Calculated properties

[HSE06-D3//r2SCAN+rVV10] Co(MeCp)2 adsorbed on α-cristobalite SiO2(101) with 4.9 single silanols per nm², coverage 0.61 per nm², intact (remark: the same calculation in r2SCAN+rVV10 missed its lab check): ΔE_ads (negative means binding) = -0.84 eV